## AgIn4 [I41/a]
DFT-PBEsol results
crystallographic density D_x: 7.867 g/cm3
mean nearest-neighbour (NN) spacing: 2.858 Å
cell length a: 6.162 Å
Ag-site bond length averaged over the 8 nearest neighbours: 2.859 Å